Calculated properties

| compound | case | theory | remark | total ionisation cross section σ_ion for 50 eV electrons [Å²] | total ionisation cross section σ_ion for 70 eV electrons [Å²] | total ionisation cross section σ_ion for 100 eV electrons [Å²] | total ionisation cross section σ_ion for 200 eV electrons [Å²] | total ionisation cross section σ_ion for 500 eV electrons [Å²] | total ionisation cross section σ_ion for 1000 eV electrons [Å²] |
|---|---|---|---|---|---|---|---|---|---|
| gaseous Cu(acac)(PMe3) | name: (acetylacetonato)(trimethylphosphine)copper | binary-encounter-Bethe (BEB) theory on Hartree-Fock orbitals with an ωB97M-V threshold | not checked against measurements; its ionization threshold is unsure | 25.4 | 27.8 | 28.0 | 23.6 | 14.7 | 9.16 |